Relaxed structures from a DFT study of As on N's site next to P on N's site in GaN (P63mc)

They can include metastable forms, forms that only their symmetry keeps from distorting, and reference structures, such as a clean host or a free molecule. Many lattices were held, and may come from another functional. Learned potentials proposed many of the starting structures, and made any amorphous part.

A supercell with the defect (1 As, 36 Ga, 34 N and 1 P atoms), relaxed in r2SCAN:
72
Lattice="-7.9599 2.7574 5.1846 7.9599 -2.7574 5.1846 4.7759 8.2721 5.1846" pbc="T T T"
N 0.021 1.834 1.974
Ga -1.561 0.902 2.607
Ga 1.606 0.898 2.597
N 6.491 -1.804 4.539
N -1.622 0.977 4.546
N 1.621 1.057 4.546
N -3.205 3.695 4.539
N 0.012 3.662 4.547
N 3.18 3.674 4.538
N 4.842 0.98 4.553
Ga -3.203 1.882 5.128
Ga 4.755 4.581 5.122
Ga 3.131 7.379 5.104
Ga -0.012 1.852 5.189
Ga 3.241 1.873 5.19
Ga 6.415 1.872 5.204
Ga -1.585 4.497 5.199
Ga 1.606 4.545 5.205
Ga 5.025 -0.803 5.275
N 3.126 7.385 7.035
N 6.373 7.407 6.95
N 3.204 1.849 7.133
N 6.385 1.837 7.145
N -3.15 1.87 7.059
N 0.007 1.851 7.134
N -1.58 4.572 7.143
N 4.776 4.552 7.054
N 7.931 4.562 7.069
N 4.828 -0.892 7.198
N -4.765 4.582 7.157
N 1.607 4.587 7.156
N -0.011 7.305 7.194
Ga 4.777 6.451 7.428
Ga 7.947 6.45 7.499
Ga 4.789 0.947 7.791
Ga 7.967 0.915 7.787
Ga -1.593 0.967 7.792
Ga 1.605 0.994 7.813
Ga -3.173 3.668 7.791
Ga 0.013 3.679 7.797
Ga 3.205 3.682 7.788
Ga 6.356 3.678 7.776
Ga 9.493 3.663 7.799
Ga -4.804 6.414 7.797
Ga -1.596 6.394 7.807
Ga 1.614 6.426 7.787
Ga 0.034 9.179 7.75
N 1.615 0.953 9.723
N 6.364 3.529 9.729
N 3.152 3.61 9.738
N 9.546 3.594 9.731
N 0.022 3.687 9.744
N -1.625 6.428 9.72
N 1.494 6.431 9.726
As 4.734 6.444 9.69
P 8.036 6.431 9.706
N -3.221 9.186 9.702
N 0.006 9.182 9.702
Ga -1.606 10.132 10.213
Ga -0.071 7.342 10.321
Ga 3.178 1.807 10.399
Ga 0.072 1.859 10.399
Ga 1.609 4.605 10.376
Ga 4.784 4.333 10.47
Ga 7.934 4.365 10.458
Ga 2.915 7.483 10.484
Ga 6.423 7.626 10.584
N 1.592 4.592 12.322
N 4.768 4.544 12.388
N 3.108 7.388 12.409
N 6.371 7.402 12.481
Ga 4.736 6.428 12.93

A supercell with the defect (1 As, 36 Ga, 34 N and 1 P atoms), relaxed in HSE06:
72
Lattice="-7.9599 2.7574 5.1846 7.9599 -2.7574 5.1846 4.7759 8.2721 5.1846" pbc="T T T"
N 0.021 1.835 1.973
Ga -1.561 0.902 2.607
Ga 1.605 0.898 2.596
N 6.489 -1.803 4.54
N -1.622 0.976 4.547
N 1.621 1.057 4.548
N -3.204 3.694 4.539
N 0.011 3.662 4.548
N 3.181 3.674 4.539
N 4.842 0.98 4.554
Ga -3.202 1.882 5.126
Ga 4.756 4.58 5.12
Ga 3.131 7.38 5.105
Ga -0.012 1.853 5.189
Ga 3.24 1.874 5.19
Ga 6.415 1.872 5.203
Ga -1.585 4.497 5.198
Ga 1.607 4.545 5.203
Ga 5.027 -0.801 5.276
N 6.372 7.407 6.949
N 3.127 7.384 7.036
N 3.204 1.849 7.135
N 6.385 1.837 7.145
N -3.152 1.87 7.058
N 0.007 1.851 7.136
N -1.58 4.572 7.144
N 4.776 4.553 7.053
N 7.931 4.562 7.069
N 4.828 -0.892 7.198
N -4.766 4.582 7.157
N 1.607 4.587 7.156
N -0.011 7.304 7.195
Ga 4.778 6.451 7.421
Ga 7.946 6.45 7.491
Ga 0.033 9.179 7.749
Ga 4.789 0.947 7.791
Ga 7.967 0.914 7.787
Ga -1.595 0.966 7.792
Ga 1.604 0.994 7.815
Ga -3.174 3.668 7.79
Ga 0.014 3.679 7.797
Ga 3.205 3.683 7.787
Ga 6.356 3.678 7.776
Ga 9.493 3.664 7.799
Ga -4.803 6.413 7.797
Ga -1.597 6.394 7.807
Ga 1.614 6.426 7.787
N 1.615 0.953 9.723
N 6.364 3.527 9.731
N 3.154 3.61 9.74
N 9.545 3.594 9.732
N 0.023 3.688 9.745
N -1.624 6.428 9.721
N 1.495 6.432 9.727
As 4.736 6.443 9.688
P 8.034 6.43 9.705
N -3.22 9.186 9.703
N 0.005 9.182 9.703
Ga -1.606 10.134 10.213
Ga -0.07 7.341 10.319
Ga 3.177 1.807 10.397
Ga 0.072 1.859 10.397
Ga 1.61 4.605 10.377
Ga 4.785 4.329 10.471
Ga 7.934 4.361 10.46
Ga 2.914 7.484 10.484
Ga 6.422 7.631 10.588
N 1.593 4.592 12.324
N 4.769 4.543 12.389
N 3.108 7.388 12.408
N 6.37 7.403 12.481
Ga 4.736 6.428 12.93

A supercell with the defect (1 As, 36 Ga, 34 N and 1 P atoms), relaxed in PBEsol:
72
Lattice="-7.9599 2.7574 5.1846 7.9599 -2.7574 5.1846 4.7759 8.2721 5.1846" pbc="T T T"
N 0.022 1.834 1.974
Ga -1.56 0.901 2.608
Ga 1.606 0.897 2.597
N 6.492 -1.803 4.539
N -1.621 0.976 4.546
N 1.622 1.059 4.545
N -3.205 3.695 4.538
N 0.012 3.662 4.547
N 3.18 3.675 4.538
N 4.842 0.98 4.554
Ga -3.203 1.882 5.126
Ga 4.754 4.581 5.121
Ga 3.129 7.381 5.104
Ga -0.012 1.851 5.19
Ga 3.242 1.874 5.191
Ga 6.415 1.872 5.205
Ga -1.586 4.495 5.199
Ga 1.606 4.544 5.206
Ga 5.027 -0.803 5.276
N 6.374 7.409 6.946
N 3.126 7.385 7.035
N 3.205 1.849 7.134
N 6.385 1.837 7.145
N -3.151 1.87 7.058
N 0.006 1.851 7.134
N -1.581 4.571 7.144
N 4.776 4.552 7.053
N 7.931 4.562 7.069
N 4.829 -0.892 7.198
N -4.765 4.582 7.157
N 1.607 4.586 7.156
N -0.01 7.304 7.195
Ga 4.779 6.451 7.42
Ga 7.946 6.45 7.495
Ga 0.034 9.178 7.747
Ga 4.79 0.947 7.792
Ga 7.967 0.915 7.788
Ga -1.595 0.967 7.793
Ga 1.605 0.996 7.814
Ga -3.174 3.668 7.791
Ga 0.014 3.679 7.798
Ga 3.206 3.684 7.789
Ga 6.356 3.679 7.777
Ga 9.492 3.664 7.8
Ga -4.804 6.413 7.797
Ga -1.597 6.393 7.807
Ga 1.616 6.426 7.788
N 1.615 0.954 9.723
N 6.364 3.526 9.729
N 3.152 3.611 9.739
N 9.544 3.594 9.732
N 0.023 3.688 9.745
N -1.626 6.428 9.72
N 1.493 6.431 9.726
As 4.738 6.444 9.687
P 8.034 6.429 9.705
N -3.222 9.187 9.7
N 0.006 9.18 9.7
Ga -1.606 10.133 10.21
Ga -0.072 7.341 10.32
Ga 3.178 1.807 10.4
Ga 0.073 1.859 10.399
Ga 1.61 4.605 10.378
Ga 4.785 4.329 10.471
Ga 7.932 4.361 10.46
Ga 2.912 7.484 10.485
Ga 6.425 7.633 10.59
N 1.592 4.592 12.323
N 4.769 4.543 12.389
N 3.108 7.388 12.409
N 6.371 7.403 12.485
Ga 4.736 6.429 12.927

A supercell with the defect (1 As, 36 Ga, 34 N and 1 P atoms), relaxed in RPBE:
72
Lattice="-7.9599 2.7574 5.1846 7.9599 -2.7574 5.1846 4.7759 8.2721 5.1846" pbc="T T T"
N 0.023 1.834 1.977
Ga -1.558 0.898 2.609
Ga 1.606 0.892 2.6
N 6.494 -1.803 4.538
N -1.621 0.976 4.546
N 1.624 1.059 4.545
N -3.206 3.696 4.538
N 0.013 3.661 4.548
N 3.178 3.675 4.538
N 4.842 0.979 4.554
Ga -3.205 1.882 5.125
Ga 4.753 4.583 5.118
Ga 3.126 7.382 5.099
Ga -0.012 1.849 5.19
Ga 3.245 1.874 5.191
Ga 6.417 1.872 5.207
Ga -1.585 4.493 5.201
Ga 1.605 4.543 5.209
Ga 5.027 -0.804 5.276
N 6.374 7.41 6.944
N 3.124 7.386 7.032
N 3.205 1.85 7.133
N 6.386 1.838 7.147
N -3.151 1.87 7.058
N 0.006 1.85 7.133
N -1.581 4.571 7.144
N 4.776 4.551 7.053
N 7.93 4.562 7.07
N 4.829 -0.893 7.199
N -4.765 4.581 7.16
N 1.607 4.586 7.158
N -0.01 7.304 7.195
Ga 4.779 6.452 7.416
Ga 7.945 6.45 7.496
Ga 0.036 9.177 7.742
Ga 4.79 0.948 7.791
Ga 7.968 0.915 7.788
Ga -1.596 0.969 7.793
Ga 1.605 0.999 7.813
Ga -3.174 3.666 7.793
Ga 0.014 3.679 7.8
Ga 3.207 3.685 7.791
Ga 6.355 3.682 7.779
Ga 9.489 3.664 7.801
Ga -4.806 6.413 7.797
Ga -1.597 6.393 7.807
Ga 1.618 6.426 7.788
N 1.616 0.955 9.723
N 6.364 3.527 9.727
N 3.152 3.611 9.739
N 9.543 3.593 9.732
N 0.023 3.688 9.746
N -1.627 6.428 9.721
N 1.493 6.43 9.725
As 4.739 6.446 9.684
P 8.034 6.429 9.704
N -3.224 9.187 9.699
N 0.007 9.179 9.698
Ga -1.607 10.132 10.202
Ga -0.073 7.342 10.32
Ga 3.178 1.807 10.403
Ga 0.074 1.861 10.403
Ga 1.612 4.607 10.378
Ga 4.785 4.331 10.471
Ga 7.931 4.364 10.46
Ga 2.912 7.483 10.487
Ga 6.428 7.631 10.592
N 1.592 4.593 12.322
N 4.768 4.544 12.389
N 3.107 7.388 12.412
N 6.371 7.402 12.489
Ga 4.734 6.428 12.921
